Simulation summary

S1 Te1 Zn2 [P3m1]
functional: GGA-PBEsol
atomic volume: 23 Å³/atom

Ag3Zn [Pm-3m]
functional: WC
⟨v_F⟩: 12.18 10⁵ m/s
Voigt–Reuss–Hill shear modulus: 35.51 GPa
aggregate Young's modulus Y (VRH): 96.87 GPa
elastic stiffness coefficient c11: 139.8 GPa
elastic stiffness coefficient c12: 108.0 GPa
elastic stiffness coefficient c44: 60.29 GPa

C1 N1 Ta1 Ti1 [R3m]
functional: LDA
atomic volume: 10 Å³/atom

BaNi2GeSn [I4mm], +3% uniaxial strain along [110]
functional: GGA-PBE
lattice parameter a: 4.422 Å
c lattice constant: 11.45 Å
density ρ: 6.627 g/cm^3
avg. NN distance r_NN: 2.628 Å
d_min(Ba–first shell): 3.471 Å
maximum distance from Ba to its first-shell neighbors: 4.422 Å

Re1 S4 Se4 W3 [P3m1], -1% equibiaxial strain in (0001)
functional: PBE+D3(BJ)
atomic volume: 18 Å³/atom

B2 LiAg
functional: PBE+SOC
density of states within about 0.2 eV of the Fermi energy: 0.291 states/eV per atom

Al2 As1 B2 N3 [P3m1]
functional: PBE+D3(BJ)
enthalpy of formation: -0.7 eV atom⁻¹

Ge3 N4 [I-43d]
functional: SCAN
calculated E_g^dir: 1.910 eV